Simulation summary

HSEsol+SOC predicts that the (110) facet of Sc$_{2}$HfCu in #123 (slab thickness = 4.4 Å) (remark: doubtful: it includes the strain energy of another functional's geometry) has an E$_{surf}$ of 1.32 J/m2.
DFT (r2SCAN) gives Ge substituting for Sn in SnZnCrSe4 in Imma (1 in 4) an average DOS within approximately ±0.4 eV of the Fermi level of 0.303 states/eV per atom, a spin polarization P close to the Fermi level of 33.82 %, a net spin magnetisation per cell of 11.48 μ_B and a maximum local spin moment of 3.113 μ_B.
DFT (r2SCAN) gives neutral Ti on the La site in LaYTiO$_{5}$ in #1 (32 atoms/cell) (remark: doubtful: the cell isn't fully relaxed) a calculated maximum gap around the Fermi energy of 3.383 eV and a calculated E$_{LUMO}$ − E$_{HOMO}$ of 0.249 eV.
HISS predicts that a (11-20) film of MgScIr2Ga2 (about 9 Å thick) (remark: doubtful) has an average DOS within approximately ±0.2 eV of the Fermi level of 0.332 states/eV per atom.